First-principles data

| Compound | Case | Functional | Remark | Defect-induced shift of the O K-edge XANES centroid for the same atom (mean of the 3 sites with 1 In + 1 Ga coordination) [eV] | Defect-induced shift of the O K-edge XANES centroid for the same atom (mean of the 3 sites with 1 In + 2 Zn coordination) [eV] |
|---|---|---|---|---|---|
| InGaZnO₄ in a low-density amorphous state at 5.24 g/cm³ | hydroxyl's O at interstitial H (charge +1) | LAK with a full core hole on r2SCAN geometries | such values missed their lab check; a learned potential made the glass; some sites aren't minima in HSE06; some sites include a lasting rearrangement of the glass | 1.04 | 0.67 |